Calculated properties

* trigonal Cd2Hg3ZnS6 (P3m1, no. 156): DD-r2SCANH calculated widest gap near the Fermi level 1.319 eV, calculated gap between filled and empty levels 1.319 eV
* monoclinic WMo2S5Te (Cm, no. 8), 2D form, 1L: r2SCAN+D3(BJ) (remark: doubtful) ionization potential 5.4 eV
* triclinic Ag2AlAsS4 (P1, no. 1), Sn at the As position, on 1 of 4 sublattice sites: PBEsol+D3(BJ) (remark: doubtful: the moment doesn't fit the electron count, so bands are partly filled on this k-mesh) net spin moment of the cell 0.809 μB, largest spin moment on one atom 0.168 μB
* monoclinic Ba7ZrCa4Au4 (Cm, no. 8), intermediate pair: r2SCAN+SOC density of states within about 0.4 eV of the Fermi level 0.991 states/eV per atom
* tetragonal YRuZn2 (I4/mmm, no. 139), (100) facet, 6.0-Å-thick slab: DFT-HSE06 work function 4.1 eV
* BaPd2Ga (P63/mmc), (10-10) surface, 7.6 Å film: HSEsol (remark: doubtful: it includes the strain energy of another functional's geometry) surface energy 1.1 J/m²
* ordered Hf0.75Zr0.25Se0.25Te1.75, Ta at the Hf position (site 1 of 3) in a sheet, on 1 of 12 sublattice sites: DFT-r2SCAN lattice constant a 3.955 Å, lattice constant b 13.71 Å, height between the outermost atoms 3.630 Å, mean distance from the doped site to its 6 nearest neighbours 2.796 Å, change in area per atom -1.491 %
* K2NiF4-type Ba2SnO4, Ti at the Sn position, on 1 of 5 sublattice sites: MACE-MPA-0 (machine-learned potential) substitution energy -4.3 eV
* trigonal TiSi2 (P3_212, no. 153), Ta at the Ti position, on 1 of 9 sublattice sites: DFT-r2SCAN density of states within about 0.4 eV of the Fermi level 0.354 states/eV per atom
* hexagonal Ca5ZnPb3 (P6_3/mcm, no. 193), (11-20) facet, 9.4-Å-thick slab: r2SCAN+SOC (remark: doubtful: it includes the strain energy of another functional's geometry) surface energy 0.8 J/m²
* rhombohedral SrNi2V2O8 (R-3, no. 148), neutral vacant vanadium site, vs. pure elements, 52 atoms/cell: DFT-HSE06 (remark: doubtful: it includes the strain energy of another functional's geometry) defect formation energy 12.6 eV
* orthorhombic Sc6NiGa5 (Cmmm, no. 65): PBEsol+DMFT largest lasting moment of a d shell in the paramagnet 0.267 μB, largest instantaneous moment of a d shell 1.042 μB, mass enhancement of the quasiparticles 1.182